Simulation summary

With r2SCAN+D4, we obtain for lithium zirconium nitride (P-3m1) an elastic shear modulus of 125 GPa and a Young's modulus of 291 GPa. With DFT-r2SCAN, we obtain for Pd12P11S13 (P1) a calculated bandgap of 0.00 eV. Calculations on Co2AsP3 (P21) with DFT-HSE06 yield a calculated minimum direct band gap of 0.78 eV and a calculated E_g^SOC of 0.75 eV. Calculations on CuAuBi3 (P21/m) with r2SCAN+rVV10 yield a theoretical density of 11.86 g cm⁻³, a formation energy ΔE_cp relative to the most competing phases of 140 meV atom⁻¹, an atomisation energy per atom of 3.00 eV atom⁻¹ and a N(E_F) of 0.43 per eV per atom.